Simulation summary

Compound & Symmetry & System & Functional & Remark & Result & experiment \\
\hline
NiHfO$_{3}$ & R$\bar{3}$, no. 148 & - & PBEsol+U & - & magnetic moment 0.40 μ_B/atom & - \\
Co$_{3}$Pd$_{2}$ & - & thin film exposing the (001) face, roughly 8 Å in thickness, a {210} face of the cubic parent, outermost palladium substituted with nickel & WC & - & work function φ 4.57 eV & - \\
Ti$_{3}$Cu$_{2}$Al$_{2}$ & I4mm, no. 107 & substitutional Pt impurity at the Cu site (Pt$_{Cu}$) (site 2 of 2), 25% Pt-doped & r²SCAN & doubtful: two programs disagree under PBEsol & unit-cell parameter c 25.00 Å & - \\
TiMoGe$_{2}$Si$_{2}$ & C2, no. 5 & - & PBEsol & - & mean density of states in a window of roughly ±0.2 eV centred on E$_{F}$ 0.463 states/eV per atom & - \\
In$_{3}$AsSb$_{2}$ & Cmc2$_{1}$, no. 36 & - & PET-OMat-S (machine-learned potential) & - & formation energy per atom 0.00 eV atom⁻¹ & - \\
SiGe2N4 & P1 & In substituting for Ge (site 6 of 8), 1 in 8 & PBE & - & net spin magnetization integrated over the cell 0.999 μB; max. atomic spin moment m$_{s}$ 0.129 μB & - \\
lacunar spinel GaNb$_{4}$Se$_{8}$ (0 0 1) & - & film 5.2 angstroms in thickness & PET-OMat-S (machine-learned potential) & - & E$_{surf}$ 0.26 J/m² & - \\
GaAlAsSb & Pmm2 & Sn substituting for Sb, under -3% of biaxial strain in the (001) plane ({001} on the underlying tetragonal axes), 1 in 8 & PBE & doubtful & net spin magnetization integrated over the cell 0.364 μB; max. atomic spin moment m$_{s}$ 0.048 μB & - \\
Mg$_{2}$CdZnO$_{4}$ (11$\bar{2}$0) & P3m1, no. 156 & film 8.4 angstroms in thickness & PBE & - & E$_{surf}$ 0.92 J/m² & - \\
Al$_{3}$P$_{2}$As (11$\bar{2}$0) & P3m1, no. 156 & film 7.8 angstroms in thickness & LDA & - & theoretical E$_{g}$ 1.18 eV & - \\
Fe & Fm$\bar{3}$m, no. 225 & neutral Fe vacancy (V$_{Fe}$), supercell size: 27 atoms, reference: pure elements & MEAM (force field) & - & formation energy 1.80 eV & Fe (α, Im-3m): vacancy formation energy = 1.6 eV (paramagnetic) \\
Fe3Sn & Fm-3m & (110) surface, 8.4 Å film & PBEsol & - & average nearest-neighbour interatomic distance 2.480 Å; z$_{max}$ − z$_{min}$ of the slab's atomic positions 7.248 Å; shortest nearest-neighbor distance 2.382 Å & - \\
GaSe & - & free-standing 2D crystal & PBE & - & ionization potential 5.83 eV & - \\
SnC (10$\bar{1}$0) & P6$_{3}$mc, no. 186 & 12.3 Å layer with hydrogen surface passivation & vdW-DF-C09 & - & electron affinity 2.70 eV & - \\
MnBi$_{2}$Te$_{4}$ & - & neutral Mn antisite on the Bi site (Mn$_{Bi}$) in a sheet, cell size N$_{atoms}$ = 28 & PBEsol & - & net spin magnetization integrated over the cell 24 μB; max. atomic spin moment m$_{s}$ 4.054 μB & - \\
SnGeSi (0 1 0) & Cm, no. 8 & 4.2 Å layer with hydrogen surface passivation & PBE & - & electron affinity 3.20 eV & - \\